Simulation summary

amorphous hydrogenated silicon-rich nitride (SiN:H) with 13 atomic percent hydrogen (simulation cell Si<sub>52</sub>N<sub>56</sub>H<sub>16</sub>), reaction Si-Si + H2O → Si-OH + H-Si of one molecule with one Si-Si bond, at one 2.6 Å bond picked for a low transition state, with the attacked Si bonded to 2 N and 2 Si, and the leaving Si to 1 N and 3 Si at angles of 109°, 112° and 126° to the bond, before the molecule comes
functional: r2SCAN+rVV10
remark: the glass is a bond-switching model
Bader charge of the attacked Si: 1.58 e
Bader charge of the leaving Si: 0.91 e

organosilicate glass (SiCOH) with CH2 as a quarter of its bridges (modelled as Si32C16O48H32), reaction Si-C + H2 → Si-H + H-C of one molecule with one Si-C bond, at one 1.86 Å bond picked for a low transition state, with the attacked Si bonded to 1 O and 3 C, and the leaving C to 2 H and 2 Si at angles of 99°, 107° and 132° to the bond, at the transition state
functional: r2SCAN+rVV10
remark: the glass is a bond-switching model; other bonds change too
Bader charge of the attacked Si: 2.91 e
Bader charge of the leaving C: -1.16 e
Bader charge of the molecule's attacking H: -0.50 e
Bader charge of the transferred H: 0.09 e